When a surface Hf atom (bonded to 6 O, and to O of the adsorbate; 1.1 Å below the adsorbate-free surface's top heavy atom) beside intact adsorbed H2O on hydroxylated monoclinic HfO2(001), with 7.6 bridging OH per nm² (coverage 0.95 per nm²) is calculated with r²SCAN ΔSCF on r²SCAN+rVV10 geometries (remark: its lab check passed, but had no case like this; its calibration, in a metal, may not carry over; less sure for a transition metal in a compound), the Hf 4f7/2 BE (vs. E_vac of the adsorbate-free surface, one-point calibration to experiment) is 21.50 eV.